Computed values

| formula | case | functional | remark | bond strength (BDE, 0 K) [eV] |
|---|---|---|---|---|
| gas-phase dissociation SnH(OMe)3 → Sn(OMe)3 + H | - | ωB97M-V//ωB97X-D3(BJ) | not checked against measurements | 2.99 |
| the gas-phase dissociation ScF2 → ScF + F | - | PBE0-D3(BJ)//ωB97X-D3(BJ) | not checked against measurements | 6.44 |
| H atom loss from gaseous SiHFClI to form SiFClI | - | CCSD(T)//ωB97X-D3(BJ) | not checked against measurements | 3.89 |
| gas-phase dissociation nPrOH → C2H5 + CH2OH | parent molecule: 1-propanol | B2GP-PLYP-D3(BJ)//ωB97X-D3(BJ) | not checked against measurements | 3.52 |
| gas-phase dissociation AlBr3(NCMe) → AlBr3 + MeCN | NCMe: acetonitrile | B2GP-PLYP-D3(BJ)//ωB97X-D3(BJ) | not checked against measurements | 1.22 |
| Br atom loss from gaseous SbOBr3 to form SbOBr2 | - | ωB97M-V//ωB97X-D3(BJ) | not checked against measurements | 2.02 |
| the gas-phase dissociation Si(tBu)Cl2 → Si(tBu)Cl + Cl | - | r2SCAN-D4//ωB97X-D3(BJ) | not checked against measurements | 3.76 |
| gas-phase dissociation BCl2(NMe2) → BCl2 + NMe2 | - | ωB97M-V//ωB97X-D3(BJ) | not checked against measurements | 5.42 |
| F atom loss from gaseous CFI3 to form CI3 | - | ωB97M-V//ωB97X-D3(BJ) | not checked against measurements | 4.28 |
| H atom loss from gaseous MoHCl to form MoCl | - | ωB97M-V//ωB97X-D3(BJ) | not checked against measurements | 2.47 |
| the gas-phase dissociation HfO(OH) → HfO + OH | - | PBE0-D3(BJ)//ωB97X-D3(BJ) | not checked against measurements | 4.79 |
| H atom loss from gaseous IrH(CO)2 to form Ir(CO)2 | - | B2GP-PLYP-D3(BJ)//ωB97X-D3(BJ) | not checked against measurements; includes a large, rough spin-orbit shift | 2.76 |